First-principles data

Sc3N2 (P-3m1), +0.5% biaxial strain in the (0001) plane
functional: r2SCAN
remark: without LO-TO splitting
highest zone-center phonon: 535 cm⁻¹

monoclinic Rb₂AuCuSe₂ (C2/m), uniaxial strain ε = +2% along [001]
functional: LDA
volume: 31.4 Å³ per atom

orthorhombic In₃Ga₂Sb₃Te₃ (Pmm2)
functional: PBEsol
bulk modulus: 28 GPa

rhombohedral AuCuF₆ (R3̄)
functional: r2SCAN
formation energy: -1.34 eV per atom

Ba2ZrSnO6 (I4/m)
functional: r²SCAN+rVV10
volume: 14.3 Å³ per atom

cubic Pd₃Rh (Pm3̄m)
functional: vdW-DF2
remark: without LO-TO splitting
highest zone-center phonon: 188 cm⁻¹

DyRh2PtB (P4/mmm)
functional: HSE06
calculated band gap: 0.00 eV

rhombohedral K₃BiF₆ (R3)
functional: r2SCAN
volume: 19.7 Å³ per atom